BiMnIn$_2$S$_6$ [P2$_1$/m] was studied in HSE06 hybrid DFT, where its computed direct band gap equals 1.31 eV and its computed band gap including spin-orbit coupling equals 1.25 eV. Within r2SCAN meta-GGA, CuAl$_2$S$_4$ [I$\bar{4}$2m] is found to have an imaginary part of the interband dielectric function at 0.5 eV of 9.1, an imaginary part of the interband dielectric function at 0.75 eV of 4.9, an imaginary part of the interband dielectric function at 1 eV of 0.91, an imaginary part of the interband dielectric function at 1.25 eV of 2.7, an imaginary part of the interband dielectric function at 1.5 eV of 3.4 and an imaginary part of the interband dielectric function at 2 eV of 1.1. Within r2SCAN meta-GGA, Ca$_2$CuSn$_3$ [Pmm2] is found to have a σ$_{abs}$/V for a small spherical nanoparticle in water at λ = 400–700 nm of 11 μm²/μm³ and a σ$_{abs}$/V for a small spherical nanoparticle in water at λ = 700–1350 nm of 7.5 μm²/μm³. HfPd$_4$Au$_2$ [P1] was studied in r2SCAN meta-GGA, where its Hf 5d projected DOS at the Fermi level (states/eV per Hf atom) equals 0.43, its Pd 4d projected DOS at the Fermi level (states/eV per Pd atom) equals 0.19 and its Au 5d projected DOS at the Fermi level (states/eV per Au atom) equals 0.075.